Computed values

AsIn$_2$P (I$\bar{4}$2d); DFT-PBEsol; elastic constant C44: 39.89 GPa
ScAlO$_3$ (scandium orthoaluminate) (R3c), (11$\bar{2}$0) slab, 5.1 Å film; DFT (LDA); electron affinity: 3.29 eV
HfSeTe (P3m1), sheet, 1 layer; PET-OMat-S (machine-learned potential) (remark: doubtful: it includes the strain energy of another functional's geometry); formation energy: -1.08 eV/atom
C$_2$SiZr (P6$_3$mc), (10$\bar{1}$0) slab, 14.3 Å film; DFT-PBE; electron affinity: 2.99 eV
Co$_6$Ge$_4$Si$_2$Zr (P$\bar{6}$m2); PET-OMat-S (machine-learned potential); bulk modulus: 178 GPa
CN$_5$Nb$_8$ (C222); PET-OMAD-S (machine-learned potential); transverse speed of sound in a polycrystal: 4.061 km/s; elastic Debye temperature: 591.8 K
Al3Co (Pm-3m); DFT (LDA) (remark: doubtful: it includes the strain energy of another functional's geometry); energy of mixing from Al and Co in the Fm-3m structure: -243.0 meV/atom
ScSe$_2$Te$_2$V (P$\bar{6}$m2), Sb-on-Se substitution, 1 in 8; PBE+D3(BJ); lattice constant a: 3.492 Å; lattice constant c: 13.41 Å; mean distance from the doped site to its 3 nearest neighbours: 2.733 Å; change in volume per atom: 2.030 %
FeNi$_2$ (I4/mmm); DFT (LDA) (remark: doubtful: it includes the strain energy of another functional's geometry); formation energy: 0.01 eV/atom
CoF$_4$Mn (Cmm2); PBE+U; largest spin moment on one atom: 4.694 μB
α-quartz germanium oxide (P3$_2$21); RPBE (remark: doubtful: it includes the strain energy of another functional's geometry); formation energy: -1.41 eV/atom; vs measured: formation enthalpy -131.7 kcal/mol (quartz type)
marcasite-type copper diselenide, neutral H interstitial defect, 24-atom cell; DFT (LDA); density of states within about 0.4 eV of the Fermi level: 0.411 states/eV per atom